DFT results

Ti4SnC2P (space group P-6m2, no. 187) was studied in r2SCAN+SOC, where its density of states N(E) averaged over approximately EF ± 0.4 eV equals 0.368 states/eV per atom. MgLaCu2Si2 (space group C2/m) was studied in HSEsol, where its density of states N(E) averaged over approximately EF ± 0.4 eV equals 0.294 states/eV per atom. Within HSE06 hybrid DFT, a Nb-for-Hf substitution (Nb_Hf) in Hf2Si (space group I4/mcm, no. 140) (x_Nb = 25%) is found to have a density of states N(E) averaged over approximately EF ± 0.4 eV of 0.348 states/eV per atom. Pt3Bi2Se2 (space group I213) was studied in DFT (PBEsol), where its density of states N(E) averaged over approximately EF ± 0.4 eV equals 0.255 states/eV per atom. MgCo2Sn (space group P4/mmm) was studied in SCAN, where its density of states N(E) averaged over approximately EF ± 0.4 eV equals 0.534 states/eV per atom. Neutral antisite Co on the Al sublattice (Co_Al) (site 2 of 3) in CoNi2Al3 (space group P4/mmm, no. 123) (48-atom supercell) was studied in r2SCAN meta-GGA, where its density of states N(E) averaged over approximately EF ± 0.4 eV equals 0.443 states/eV per atom, its electron spin polarization in an energy window around EF equals -1.30 %, its net magnetic moment of the simulation cell (spin only) equals 8.067 μB and its maximum spin magnetic moment on a single atom equals 2.081 μB. A Bi-for-Te substitution (Bi_Te) (site 3 of 3) in 1T'-TaTe2 (space group C2/m, no. 12) (on 1 of 18 sublattice sites) was studied in r2SCAN+SOC, where its density of states N(E) averaged over approximately EF ± 0.4 eV equals 0.405 states/eV per atom. Within HSE06 hybrid DFT, a Ge-for-Ga substitution (Ge_Ga) (site 4 of 6) in Ga6N3As2Sb (space group Cm, no. 8) (on 1 of 18 sublattice sites) is found to have a density of states N(E) averaged over approximately EF ± 0.4 eV of 0.027 states/eV per atom. Within DFT (PBEsol), an Y-for-La substitution (Y_La) in LaCu2Zn4 (space group I4/mmm, no. 139) (on 1 of 4 sublattice sites) is found to have a density of states N(E) averaged over approximately EF ± 0.4 eV of 0.310 states/eV per atom. Within vdW-DF2, PdZn7 (space group Fm-3m) is found to have a density of states N(E) averaged over approximately EF ± 0.4 eV of 0.286 states/eV per atom. A Bi-for-Sb substitution (Bi_Sb) (4-fold site) in Sr2Pd4PSb3 (space group P-4m2, no. 115) (on 1 of 12 sublattice sites) was studied in HISS, where its density of states N(E) averaged over approximately EF ± 0.4 eV equals 0.382 states/eV per atom. A neutral Y vacancy (next to 5 As and 1 Sb) in Y4As3Sb (space group Cmmm) (32-atom cell) was studied in DFT (PBEsol), where its density of states N(E) averaged over approximately EF ± 0.4 eV equals 0.320 states/eV per atom. A neutral Sc vacancy (14-fold site) in Sc4Zn3Al (space group R-3m) (32-atom cell) was studied in DFT (PBEsol), where its density of states N(E) averaged over approximately EF ± 0.4 eV equals 0.785 states/eV per atom. Within SCAN+rVV10, Nb2CN (space group P6_3/mmc, no. 194) is found to have a density of states N(E) averaged over approximately EF ± 0.4 eV of 0.373 states/eV per atom. Sc4Sb3Te (space group Cmmm) was studied in GAM, where its density of states N(E) averaged over approximately EF ± 0.4 eV equals 0.368 states/eV per atom. A Mg-for-Al substitution (Mg_Al) (site 3 of 3) in MoAl5 (space group P6_322, no. 182) (on 1 of 40 sublattice sites) was studied in optB88-vdW, where its density of states N(E) averaged over approximately EF ± 0.4 eV equals 0.204 states/eV per atom. Within DFT (PBEsol), AgVO3 (space group Im-3, no. 204) (remark: doubtful: the average over energy may be far from the value at the Fermi level itself, and can even change the other way) is found to have a density of states N(E) averaged over approximately EF ± 0.4 eV of 0.370 states/eV per atom. A neutral Al-on-Sn antisite (site 3 of 3) in Sr2Ag3AlSn4 (space group P-4m2) (30-atom cell) was studied in r2SCAN meta-GGA, where its density of states N(E) averaged over approximately EF ± 0.4 eV equals 0.278 states/eV per atom. A P-for-Zn substitution (P_Zn) in tetragonal ZnV2O4 (on 1 of 4 sublattice sites) was studied in DFT (PBEsol) (remark: not the ground state), where its density of states N(E) averaged over approximately EF ± 0.4 eV equals 0.435 states/eV per atom, its electron spin polarization in an energy window around EF equals 52.86 %, its net magnetic moment of the simulation cell (spin only) equals 9.304 μB and its maximum spin magnetic moment on a single atom equals 1.749 μB. Within r2SCAN meta-GGA, a Hf-for-La substitution (Hf_La) (site 2 of 2) in La6RuIr2Rh (space group R3, no. 146) (on 1 of 18 sublattice sites) is found to have a density of states N(E) averaged over approximately EF ± 0.4 eV of 0.555 states/eV per atom. Co2Al3 (space group I4/mmm, no. 139) was studied in DFT (PBEsol), where its density of states N(E) averaged over approximately EF ± 0.4 eV equals 0.445 states/eV per atom, its electron spin polarization in an energy window around EF equals 1.35 % and its maximum spin magnetic moment on a single atom equals 0.571 μB. Within r2SCAN meta-GGA, As substituting for Ge in BaRh3Ge2 (space group P6/mmm) (1 in 12) is found to have a density of states N(E) averaged over approximately EF ± 0.4 eV of 0.330 states/eV per atom. Ca2MgAg4Al3 (space group P-4m2) was studied in r2SCAN+rVV10, where its density of states N(E) averaged over approximately EF ± 0.4 eV equals 0.479 states/eV per atom. Within BEEF-vdW, a neutral vacancy on the Cr sublattice (V_Cr) in Sc2MoCr (space group P4mm, no. 99) (32-atom supercell) is found to have a density of states N(E) averaged over approximately EF ± 0.4 eV of 1.125 states/eV per atom. Ti4O5 (space group I4/m, no. 87) was studied in v2-sregTM, where its density of states N(E) averaged over approximately EF ± 0.4 eV equals 0.488 states/eV per atom. Zn substituting for Ta in 1T-TaS2 (space group P-3m1) (11.1% Zn) was studied in HSE12s, where its density of states N(E) averaged over approximately EF ± 0.4 eV equals 0.327 states/eV per atom. Within HSE06 hybrid DFT, a Hf-for-Ca substitution (Hf_Ca) in Ca2GdO3 (space group C2/m, no. 12) (on 1 of 8 sublattice sites) (remark: doubtful: the cell isn't fully relaxed) is found to have a density of states N(E) averaged over approximately EF ± 0.4 eV of 0.130 states/eV per atom, a net magnetic moment of the simulation cell (spin only) of 0.070 μB and a maximum spin magnetic moment on a single atom of 7.146 μB. La4PdPSe2 (space group P2/m, no. 10) was studied in r2SCAN meta-GGA, where its density of states N(E) averaged over approximately EF ± 0.4 eV equals 0.675 states/eV per atom, its G_Hill equals 27.89 GPa, its Young's modulus (Voigt–Reuss–Hill average) equals 73.73 GPa, its ν (Hill average) equals 0.322, its speed of sound (longitudinal, polycrystalline) equals 4.128 km/s and its polycrystalline shear wave velocity equals 2.116 km/s. Within r2SCAN+D3(BJ)-ATM, Mo2Ga2C (space group P6_3/mmc, no. 194) is found to have a density of states N(E) averaged over approximately EF ± 0.4 eV of 0.395 states/eV per atom. As substituting for P in LaPd5P (space group P4/mmm) (1 in 4) was studied in vdW-DF3-opt1, where its density of states N(E) averaged over approximately EF ± 0.4 eV equals 0.370 states/eV per atom. A neutral vacancy on the In sublattice (V_In) (next to 1 Hg, 2 Se and 3 Te) in In4HgSeTe2 (space group P2/m, no. 10) (32-atom supercell) was studied in vdW-DF-cx, where its density of states N(E) averaged over approximately EF ± 0.4 eV equals 0.380 states/eV per atom. Within DFT (PBEsol), a neutral vacancy on the Ir sublattice (V_Ir) in CrFe4Ir (space group F-43m, no. 216) (24-atom supercell) (remark: doubtful) is found to have a density of states N(E) averaged over approximately EF ± 0.4 eV of 0.969 states/eV per atom, an electron spin polarization in an energy window around EF of 1.19 %, a net magnetic moment of the simulation cell (spin only) of 20.96 μB and a maximum spin magnetic moment on a single atom of 2.125 μB.